## amorphous InGaZnO4, O atom (bonded to 3 In and 1 Ga; 2.95 Å from the defect) at interstitial H (charge +1; as a hydroxyl; nearest metals Ga at 2.5 Å, In at 2.6 Å, In at 2.8 Å, Zn at 2.8 Å and Ga at 2.8 Å)
LAK on r²SCAN geometries results
remark: such values missed their lab check; a learned potential made the glass; the sign means little, as η is near 1
C_Q(¹⁷O): -4.02 MHz

## a-Ga-Zn-O (cation ratio Ga:Zn = 2:1), O atom (bonded to 2 Ga and 1 Zn; 3.95 Å from the defect) at an O vacancy (charge +2; the missing O was bonded to 2 Ga and 1 Zn; nearest metals Zn at 2.6 Å, Ga at 2.9 Å, Ga at 3.0 Å, Ga at 3.1 Å and Ga at 3.2 Å)
HSE06 on r²SCAN geometries results
remark: such values missed their lab check; a learned potential made the glass
C_Q(¹⁷O): 5.19 MHz

## Ga2O3 in the amorphous phase, O atom (bonded to 3 Ga at 1.88 to 1.96 Å), defect-free, melt-quenched sample 4
DFT (r2SCAN) results
remark: such values missed their lab check; a learned potential made the glass
C_Q(¹⁷O): 5.78 MHz
electric field gradient asymmetry parameter: 0.88

## amorphous In-Ga-Zn oxide (In:Ga:Zn = 3:1:2), O atom (bonded to 3 In and 1 Ga; 2.89 Å from the defect) at an O vacancy holding one H (charge -1; as H on metal; the missing O was bonded to 2 In, 1 Ga and 1 Zn; nearest metals Ga at 1.9 Å, Zn at 1.9 Å, In at 2.1 Å, In at 2.3 Å and In at 3.7 Å)
DFT (r2SCAN) results
remark: such values missed their lab check; a learned potential made the glass; metals trap two of the electrons, and in HSE06 such forms are almost never as stable as charge +1
C_Q(¹⁷O): 3.78 MHz
electric field gradient asymmetry parameter: 0.25

## amorphous In-Ga oxide (In:Ga = 1:2), O atom (bonded to 1 In and 2 Ga; 3.26 Å from the defect) at an O vacancy holding one H (charge +1; as H on metal; the missing O was bonded to 4 In; nearest metals In at 2.1 Å, In at 2.2 Å, In at 2.3 Å, Ga at 3.3 Å and In at 3.6 Å)
LAK on r²SCAN geometries results
remark: such values missed their lab check; a learned potential made the glass
C_Q(¹⁷O): 4.83 MHz

## a-Ga-Zn-O (cation ratio Ga:Zn = 1:2), O atom (bonded to 1 Ga and 2 Zn; to 1 Ga and 3 Zn without the defect; 3.19 Å from the defect) at an O vacancy holding two H (charge 0; as two H on metals; the missing O was bonded to 2 Ga and 1 Zn; nearest metals Ga at 1.8 Å, Zn at 2.0 Å, Zn at 2.5 Å, Zn at 2.6 Å and Zn at 3.5 Å)
DFT (r2SCAN) results
remark: such values missed their lab check; a learned potential made the glass; includes a lasting rearrangement of the glass
C_Q(¹⁷O): 3.70 MHz
electric field gradient asymmetry parameter: 0.87

## a-In-Ga-O (cation ratio In:Ga = 1:1), O atom (bonded to 3 In; 3.07 Å from the defect) at an O vacancy holding one H (charge -1; as H on metal; the missing O was bonded to 1 In and 2 Ga; nearest metals In at 1.5 Å, Ga at 1.7 Å, Ga at 2.7 Å, Ga at 3.5 Å and In at 3.7 Å)
LAK on r²SCAN geometries results
remark: such values missed their lab check; a learned potential made the glass; metals trap two of the electrons, and in HSE06 such forms are almost never as stable as charge +1
C_Q(¹⁷O): 4.70 MHz

## a-In–Ga–Zn–O with cation ratio In:Ga:Zn = 5:1:6, O atom (bonded to 1 In, 1 Ga and 2 Zn; 3.51 Å from the defect) at interstitial H (charge -1; as H on metal; nearest metals Ga at 1.6 Å, Ga at 2.4 Å, Zn at 2.4 Å, Zn at 2.9 Å and In at 3.2 Å)
HSE06 on r²SCAN geometries results
remark: such values missed their lab check; a learned potential made the glass; usually not the lowest form at this charge
C_Q(¹⁷O): 1.70 MHz

## amorphous In-Ga-Zn oxide (In:Ga:Zn = 3:1:1), O atom (bonded to 4 In; 3.40 Å from the defect) at interstitial H (charge +1; as a hydroxyl; nearest metals In at 2.5 Å, In at 2.8 Å, In at 2.9 Å, In at 3.1 Å and In at 3.1 Å)
HSE06 on r²SCAN geometries results
remark: such values missed their lab check; a learned potential made the glass
C_Q(¹⁷O): 2.31 MHz

## a-In–Ga–Zn–O with cation ratio In:Ga:Zn = 4:2:3, O atom (bonded to 3 In; 3.98 Å from the defect) at interstitial H (charge -1; as H on metal; nearest metals Zn at 1.8 Å, In at 1.9 Å, Zn at 3.0 Å, Zn at 3.1 Å and In at 3.2 Å)
LAK on r²SCAN geometries results
remark: such values missed their lab check; a learned potential made the glass; usually not the lowest form at this charge
C_Q(¹⁷O): 4.76 MHz

## a-In–Ga–Zn–O with cation ratio In:Ga:Zn = 1:3:6, O atom (bonded to 2 In and 2 Zn; to 2 In and 1 Zn without the defect; 3.67 Å from the defect) at an O vacancy holding one H (charge -1; as H on metal; the missing O was bonded to 1 In, 1 Ga and 1 Zn; nearest metals Ga at 2.1 Å, Zn at 2.3 Å, Zn at 3.1 Å, In at 3.4 Å and Zn at 3.5 Å)
LAK on r²SCAN geometries results
remark: such values missed their lab check; a learned potential made the glass; it may ionize in a larger cell; metals trap two of the electrons, and in HSE06 such forms are almost never as stable as charge +1; the sign means little, as η is near 1
C_Q(¹⁷O): -2.06 MHz

## a-In–Ga–Zn–O with cation ratio In:Ga:Zn = 1:3:2, O atom (bonded to 2 In and 1 Ga; 3.38 Å from the defect) at interstitial H (charge +1; as a hydroxyl; nearest metals Ga at 2.5 Å, Ga at 2.6 Å, In at 2.9 Å, In at 3.3 Å and Zn at 3.5 Å)
LAK on r²SCAN geometries results
remark: such values missed their lab check; a learned potential made the glass
C_Q(¹⁷O): 4.61 MHz

## a-In–Ga–Zn–O with cation ratio In:Ga:Zn = 3:2:1, O atom (bonded to 3 In and 1 Ga; 3.96 Å from the defect) at interstitial H (charge +1; as a hydroxyl; nearest metals In at 2.6 Å, Ga at 2.6 Å, In at 2.8 Å, In at 3.1 Å and In at 3.1 Å)
DFT (r2SCAN) results
remark: such values missed their lab check; a learned potential made the glass; includes a lasting rearrangement of the glass
C_Q(¹⁷O): 1.69 MHz
electric field gradient asymmetry parameter: 0.69

## a-In–Ga–Zn–O with cation ratio In:Ga:Zn = 1:1:4, O atom (bonded to 1 In, 1 Ga and 2 Zn at 1.86 to 2.28 Å), defect-free, melt-quenched sample 4
HSE06 on r²SCAN geometries results
remark: such values missed their lab check; a learned potential made the glass
C_Q(¹⁷O): -2.21 MHz

## amorphous In-Zn oxide (In:Zn = 1:3), O atom (bonded to 2 In and 2 Zn at 1.97 to 2.18 Å) (the lower in coupling of 2 such), defect-free, quenched sample 3
LAK on r²SCAN geometries results
remark: such values missed their lab check; a learned potential made the glass
C_Q(¹⁷O): -1.45 MHz

## a-In–Ga–Zn–O with cation ratio In:Ga:Zn = 2:1:1, O atom (bonded to 2 Ga and 1 Zn; 2.96 Å from the defect) at an O vacancy holding two H (charge +2; as one H on metal and a hydroxyl; the missing O was bonded to 2 Ga and 1 Zn; nearest metals Ga at 1.8 Å, Ga at 1.9 Å, Zn at 2.1 Å, Ga at 2.5 Å and Ga at 3.7 Å)
LAK on r²SCAN geometries results
remark: such values missed their lab check; a learned potential made the glass
C_Q(¹⁷O): 4.47 MHz